First-principles data

- HfZrO4 (Pc), substitutional rhodium on the hafnium site (Rh_{Hf}), polar orthorhombic phase, Hf and Zr in alternate (001) planes, charge 0, spin 1/2, about C1 symmetry, nucleus: Rh with 6 O at 1.94 to 2.09 Å, part of the defect and with the most spin: HSE06 (remark: transition-metal guests' couplings missed their lab check; the orbital term is left out, and may be large) principal ¹⁰³Rh hyperfine value (smallest in size) 13.8 MHz, principal ¹⁰³Rh hyperfine value (middle in size) 23.8 MHz, principal ¹⁰³Rh hyperfine value (largest in size) 89.5 MHz, core-polarization part of the isotropic ¹⁰³Rh hyperfine coupling 14.5 MHz